Task: estimate the r2SCAN+rVV10 result for C14H12N2NiO2 (P21/c).
Answer: splitting of the top two valence bands 0.00 eV

Q: What does r²SCAN give for CaO2 (I4/mmm)?
A: The splitting of the top two valence bands is 0.00 eV.

Q: What does r2SCAN+rVV10 give for Rb3NdTb2S6 (C2/m)?
A: The splitting of the top two valence bands is 0.00 eV.

Q: What does r2SCAN+rVV10 give for Ga2SnGeS6 (Fdd2)?
A: The splitting of the top two valence bands is 0.00 eV.

Task: estimate the r2SCAN+rVV10 result for Pb3SnTe4 (Pm-3m).
Answer: splitting of the top two valence bands 0.65 eV

Task: estimate the r2SCAN+rVV10 result for Sr2TeSe (R3m).
Answer: splitting of the top two valence bands 0.00 eV

Q: What does r2SCAN+rVV10 give for K5LiBi2 (P63/mmc)?
A: The splitting of the top two valence bands is 0.00 eV.

Task: estimate the r2SCAN+rVV10 result for Rb4OICl (Cmcm).
Answer: splitting of the top two valence bands 0.00 eV

Task: estimate the r2SCAN+rVV10 result for Li3CuI4 (I-42m).
Answer: splitting of the top two valence bands 0.00 eV

Task: estimate the r²SCAN result for BaZr(BO3)2 (R-3c).
Answer: splitting of the top two valence bands 0.00 eV

Q: What does r2SCAN+rVV10 give for PN4H8Cl (Pbcn)?
A: The splitting of the top two valence bands is 0.00 eV.

Q: What does r²SCAN give for Li3InRh2O6 (C2/m)?
A: The splitting of the top two valence bands is 0.01 eV.